[DFT (r2SCAN)] CdHgTe3Zn in #156, (11-20) face, t_film = 4.5 Å: surface formation energy = 0.18 J m-2
[HISS+SOC] CsHO in #62, (100) face, t_film = 6.6 Å (remark: doubtful: it includes the strain energy of another functional's geometry): surface formation energy = 0.16 J m-2